Computed values

With ωB97M-V/SMD//B3LYP-D4 with no outer waters, we obtain for [Ni(C₅H₇O₂)(OH)(H₂O)₃]⁰(aq) (octahedral, triplet, ligand bound by 2 carbonyl O; ligand, in any protonation state: acetylacetonate) a Wiberg bond order from Ni to the ligand's carbonyl O of 0.20, a Ni–OH Wiberg bond index of 0.24, a smallest WBI between Ni and a coordinated water molecule of 0.12 and a largest Ni–O(water) Wiberg bond index of 0.14.